Computed values

r2SCAN predicts that TbFe₆Sn₄(011̄2) [R3̄m] has a work function of 4.55 eV.

r2SCAN predicts that NaYMgF₆ [P3] has a magnetic moment of 0.00 μB/atom.

r2SCAN+rVV10 predicts that Li₆Sn₄S₅(110) [C2/m] has a surface energy of 0.47 J/m2.

HSE06+D3 predicts that BiSe [R-3m] has a magnetic moment of 0.00 μB/atom.

Eliashberg theory (on r2SCAN's linear response, with PBEsol's spin-orbit correction) gives LiInPb₂ [P4/mmm] (spin-orbit: if heavy) a superconducting temperature by isotropic Eliashberg theory of 5.5 K, a superconducting temperature by anisotropic Eliashberg theory in r2SCAN, with any correction for spin-orbit coupling of 5.6 K, an electron-phonon coupling λ of 1.29, a logarithmic mean energy of the phonons that couple in r2SCAN, with any correction for spin-orbit coupling of 5.3 meV, a Sommerfeld coefficient γ in r2SCAN, with any correction for spin-orbit coupling of 9.23 mJ/(mol K²) and a London penetration depth without defects in r2SCAN, with any correction for spin-orbit coupling of 48 nm.

r2SCAN predicts that TbScB4 [P6/mmm] (remark: 4f moments left out) has a magnetic moment of 0.00 μB/atom.

PBEsol predicts that Os₄AlSi₃ [P4/mmm] has a bulk modulus of 294 GPa.

r2SCAN predicts that Ga₂AlP₃ [I4̄m2] has a volume of 20.4 Å³/atom.

Boltzmann transport with scattering in proportion to the density of states (r2SCAN's bands fitted to HSE06's, with spin-orbit coupling) gives CdSb₂ [I4₁22] (temperature: 600, bands: hse06, doping: 19) a Seebeck coefficient with 10¹⁹ electrons per cm³ at 600 K, with scattering in proportion to the density of states of -123 μV/K and a Seebeck coefficient with 10¹⁹ holes per cm³ at 600 K, with scattering in proportion to the density of states of 187 μV/K.

r2SCAN predicts that HfTi₄Mo₃ [R3̄m] has a formation energy of -0.07 eV/atom.

r2SCAN+rVV10 predicts that ordered LiW₂O₄I₁.₅Br₃.₅ [P1̄] has a bulk modulus of 21 GPa.

HSE06 gives Mg₂Si₅O₁₂ [Ima2] a calculated least direct gap of 6.95 eV.